Formula & Space group & System & Theory & Remark & Result \\
\hline
Ge$_{2}$H$_{4}$O$_{2}$SSe & No. 7 & - & r2SCAN+D3(BJ) & - & electron effective mass 0.69 m_e \\
HfRu$_{6}$Sn & No. 123 & - & mBEEF & - & volume per atom 14.8 A^3/atom \\
CoRhRu$_{6}$Sc$_{8}$ & No. 65 & - & WC & - & computed band gap E$_{g}$ 0.00 eV \\
C$_{12}$H$_{12}$O$_{4}$ & No. 12 & at a pressure of 1.5 GPa & PET-OMat-S+D3(BJ) (machine-learned potential) & without LO-TO splitting & ω$_{max}$(Γ) 3145 cm-1 \\
Al$_{5}$AsP$_{2}$Sb$_{2}$ & No. 160 & ordered, space group R3m, 29% unlike pairs & HSE06 & - & a 4.090 Å; c-axis length 50.30 Å; density 3.522 g/cc; mean nearest-neighbor separation 2.461 Å \\
Cu$_{3}$NiO$_{6}$ & No. 65 & - & PBEsol+DMFT & - & largest paramagnetic-state d-shell local moment at long times 1.166 Bohr magnetons; max. d-shell μ$_{inst}$ 1.542 Bohr magnetons \\
Ag$_{2}$Li & No. 227 & - & OFR2 & - & enthalpy of formation -0.05 eV/atom \\
CSc$_{2}$SnY & No. 123 & - & MACE-MPA-0 (machine-learned potential) & - & wavenumber of the lowest-lying optical phonon at the Brillouin zone centre (negative if imaginary) 82.47 cm-1 \\
TiCo3B2 & P6/mmm & - & PBEsol & - & magnetic moment 0.03 μ_B/atom \\
KNbO$_{3}$ & No. 221 & [001] axis strained uniaxially by +1% & HISS & - & computed smallest direct gap 4.274 eV; median energy of optical excitations 7.490 eV \\
F$_{6}$ReSr & No. 166 & - & PBEsol & - & wavenumber of the lowest-lying optical phonon at the Brillouin zone centre (negative if imaginary) -53.97 cm-1 \\
HgMg$_{3}$S$_{2}$Se$_{2}$ & No. 160 & - & PBEsol & - & enthalpy of formation -1.00 eV/atom \\